## N dangling bond (backed by two Si) with S in place of the N near the interface of nitrided SiO2 on Si0.75Ge0.25(110) strained to Si, 0.2 Å into the Si0.75Ge0.25 from interface 2
HSE06 results
remark: one site in one model; the defect moves or rebonds away from this site; not checked against measurements
passivation reaction energy (negative if exothermic) exchanging atoms with orthorhombic S8 and N2 molecules (Fermi level at mid-gap of Si0.75Ge0.25): 0.05 eV